TaNiPtZn in F-43m was studied in r²SCAN, where its electrons per atom (filled shells, Zn 3d) equals 10 and its band centre from the Fermi level (filled shells, Zn 3d) equals -7.63 eV.
Hf2AsN in P63/mmc was studied in r²SCAN, where its electrons per atom (filled shells, N 2p) equals 4.1 and its band centre from the Fermi level (filled shells, N 2p) equals -5.74 eV.
Within r²SCAN, Fe2NiSi in I4/mmm is found to have an electrons per atom (filled shells, Fe 3d) of 6.8, a band centre from the Fermi level (filled shells, Fe 3d) of -2.80 eV, an electrons per atom (filled shells, Ni 3d) of 8.9, a band centre from the Fermi level (filled shells, Ni 3d) of -2.35 eV, an electrons per atom (filled shells, Si 3p) of 3.2 and a band centre from the Fermi level (filled shells, Si 3p) of -4.77 eV.
Mg4PdSn in C2/c was studied in r²SCAN, where its electrons per atom (filled shells, Pd 4d) equals 9.7, its band centre from the Fermi level (filled shells, Pd 4d) equals -3.44 eV, its electrons per atom (filled shells, Sn 5s) equals 1.8, its band centre from the Fermi level (filled shells, Sn 5s) equals -7.45 eV, its electrons per atom (filled shells, Sn 5p) equals 4.2 and its band centre from the Fermi level (filled shells, Sn 5p) equals -2.56 eV.
Within r²SCAN+rVV10, Ca3MgSe4 in P4/mmm is found to have an electrons per atom (filled shells, Se 4p) of 5.4 and a band centre from the valence band top (filled shells, Se 4p) of -1.68 eV.
Ti10BBi6 in P-31m was studied in r²SCAN, where its electrons per atom (filled shells, Bi 6p) equals 3.7 and its band centre from the Fermi level (filled shells, Bi 6p) equals -3.91 eV.
Nd(HSeO3)(SeO3)·2H2O in P212121 was studied in r²SCAN+rVV10, where its electrons per atom (filled shells, O 2p) equals 4.9 and its band centre from the valence band top (filled shells, O 2p) equals -2.56 eV.
Within r²SCAN, ErS2 in P4/nmm is found to have an electrons per atom (filled shells, Er 5d) of 1.9, an electrons per atom (filled shells, S 3p) of 4.5 and a band centre from the Fermi level (filled shells, S 3p) of -3.60 eV.
Within r²SCAN, TaNbVW in Pmmm is found to have an electrons per atom (filled shells, Ta 5d) of 4.0, a band centre from the Fermi level (filled shells, Ta 5d) of -2.09 eV, an electrons per atom (filled shells, Nb 4d) of 4.3, a band centre from the Fermi level (filled shells, Nb 4d) of -2.13 eV, an electrons per atom (filled shells, V 3d) of 3.8 and a band centre from the Fermi level (filled shells, V 3d) of -1.52 eV.
Sc2Ni5AlB2 in P4/mbm was studied in r²SCAN, where its electrons per atom (filled shells, Sc 3d) equals 1.9, its band centre from the Fermi level (filled shells, Sc 3d) equals -2.88 eV, its electrons per atom (filled shells, Ni 3d) equals 8.8, its band centre from the Fermi level (filled shells, Ni 3d) equals -2.68 eV, its electrons per atom (filled shells, Al 3p) equals 2.6 and its band centre from the Fermi level (filled shells, Al 3p) equals -3.62 eV.
Within r²SCAN, Cs2YCd3F12 in R-3m is found to have an electrons per atom (filled shells, Cs 5p) of 6.0, a band centre from the Fermi level (filled shells, Cs 5p) of -5.50 eV, an electrons per atom (filled shells, Y 4d) of 1.0, a band centre from the Fermi level (filled shells, Y 4d) of -2.20 eV, an electrons per atom (filled shells, Cd 4d) of 9.8 and a band centre from the Fermi level (filled shells, Cd 4d) of -5.06 eV.
Within r²SCAN, Ta2Au in I4/mmm is found to have an electrons per atom (filled shells, Ta 5d) of 4.1, a band centre from the Fermi level (filled shells, Ta 5d) of -2.12 eV, an electrons per atom (filled shells, Au 5d) of 9.5 and a band centre from the Fermi level (filled shells, Au 5d) of -5.45 eV.
Within r²SCAN, Sr2PtRhN2 in Pmmm is found to have an electrons per atom (filled shells, Pt 5d) of 8.6, a band centre from the Fermi level (filled shells, Pt 5d) of -3.82 eV, an electrons per atom (filled shells, Rh 4d) of 8.0, a band centre from the Fermi level (filled shells, Rh 4d) of -2.32 eV, an electrons per atom (filled shells, N 2p) of 4.3 and a band centre from the Fermi level (filled shells, N 2p) of -4.37 eV.
VTeS2 in P2/m was studied in r²SCAN+rVV10, where its electrons per atom (filled shells, S 3p) equals 4.4 and its band centre from the Fermi level (filled shells, S 3p) equals -3.69 eV.
Within r²SCAN, Ag5Au2In in Pbam is found to have an electrons per atom (filled shells, Ag 4d) of 9.9, a band centre from the Fermi level (filled shells, Ag 4d) of -4.83 eV, an electrons per atom (filled shells, Au 5d) of 9.7, a band centre from the Fermi level (filled shells, Au 5d) of -4.55 eV, an electrons per atom (filled shells, In 5s) of 1.4 and a band centre from the Fermi level (filled shells, In 5s) of -5.99 eV.
Within r²SCAN+rVV10, Cs4Y3PaS8 in R-3m is found to have an electrons per atom (filled shells, Cs 5p) of 5.9, a band centre from the Fermi level (filled shells, Cs 5p) of -10.62 eV, an electrons per atom (filled shells, Y 4d) of 1.8, an electrons per atom (filled shells, Pa 6d) of 2.5, an electrons per atom (filled shells, Pa 5f) of 1.8 and a band centre from the Fermi level (filled shells, Pa 5f) of -1.80 eV.